1. PbFCl-type SrFBr: HSE06@PBE calculated bandgap 6.40 eV
2. SnGePb14 (P-4m2): DFT-PBEsol (remark: doubtful) average DOS within approximately ±0.4 eV of the Fermi level 0.318 states/eV per atom
3. GaLuO3 (R-3): r2SCAN+D4 (remark: without LO-TO splitting) highest phonon wavenumber at q = 0 (without LO–TO splitting) 671 cm⁻¹
4. rock-salt VO (Fm-3m), -3% biaxial strain in the (110) plane: DFT-PBEsol magnetization M 0.00 Bohr magnetons per atom
5. iron nickel oxide Fe3NiO4 (Pmmm): PET-OMat-S (machine-learned potential) V/N 10.4 A^3/atom
6. iridium gallium antimonide Ir2GaSb (P-6m2): DFT-PBE V/N 18.4 A^3/atom
7. B1 carborundum: DFT-r2SCAN (remark: doubtful: it includes the strain energy of another functional's geometry) structural energy difference relative to the R3m form 834.9 meV per atom
8. Li4OI2, sheet, +1.5% biaxial strain in its plane: MS2 ionization potential (IP) 6.07 eV
9. Zn-Al compound Zn2Al3 (C2/m), +2% biaxial strain in the (100) plane: LAK average DOS within approximately ±0.2 eV of the Fermi level 0.330 states/eV per atom
10. rutile ZnF2 (P42/mnm): DFT (LDA) calculated bandgap 3.88 eV; vs experiment: band gap 7.0 eV
11. Sn3GeO8 (C2/m): r2SCAN+rVV10 calculated minimum direct energy gap 1.622 eV
12. zirconium titanium silicide ZrTi3Si4 (Pmmm): SevenNet-l3i5 (machine-learned potential) (remark: without LO-TO splitting) highest phonon wavenumber at q = 0 (without LO–TO splitting) 345 cm⁻¹